DFT results

one-shot HSE06 on r2SCAN+rVV10 orbitals and geometries predicts that an unsupported (101) thin film of I41/amd anatase TiO2 with a thickness of 6 metal-atom layers ((2×1) surface supercell, unpassivated, 2 Al_Ti + 1 V_O per 39 Å², dopants in the central layers) (remark: not checked against measurements; the k-mesh can miss a band edge) has an ionisation energy (face with the higher vacuum level) of 8.50 eV and an ionisation energy (face with the lower vacuum level) of 8.34 eV.
LAK ΔSCF on r2SCAN geometries gives an O atom (neighbours Zn at 1.98 Å (which has 5 O), In at 2.07 Å (5 O), In at 2.20 Å (6 O); 2.72 Å from the defect) at interstitial H (charge -1; as H on metal; nearest metals Zn at 1.7 Å, Zn at 1.7 Å, Zn at 2.1 Å, In at 3.4 Å and Zn at 3.5 Å) in amorphous In-Zn oxide (In:Zn = 1:1) (remark: not checked against measurements; a learned potential made the glass; usually not the lowest form at this charge; includes a lasting rearrangement of the glass; without the cell's charged background, about 0.2 eV higher per unit of positive charge) a core-level O 1s binding-energy shift (relative to its element's mean in the defect-free film) of -1.00 eV.
TASK predicts that B substituting for Si near the interface between Si3N4 and Si(001) (depth in Si = 9.3 Å, relative to interface 1) (remark: one site in one model; shallow levels aren't counted) has a stable charge across the gap of Si of -1 e.
PBEsol on rescaled r2SCAN geometries predicts that a free-standing (100) nanofilm (thickness 0.69 nm) of niobium monoarsenide (NbAs) (space group I4_1md) (4 layers of atoms, upper face decorated with ordered oxygen adatoms (2.4 nm⁻²), J ∥ [010], T = 300 K) (remark: not checked against measurements; a slightly lower magnetic state may exist) has a ballistic conductance per width of 2.94 G₀/nm, a ballistic conductance per cross-sectional area of 0.331 ×10¹⁵ S/m², a ratio to the bulk's ballistic conductance per area of 6.10 and a ratio to the bulk's conductivity (at the same constant relaxation time) of 2.41.